| compound | space group | system | functional | N(E) within ~0.4 eV of E<sub>F</sub> [states/eV per atom] | DOS spin polarization near E<sub>F</sub> [%] | largest local spin magnetic moment μ<sub>spin</sub> [Bohr magnetons] |
|---|---|---|---|---|---|---|
| CoAg | P3m1, #156 | point defect Pb<sub>Ag</sub> (site 1 of 2), substituted fraction x = 1/18 | DFT (r2SCAN) | 0.594 | -55.21 | 2.146 |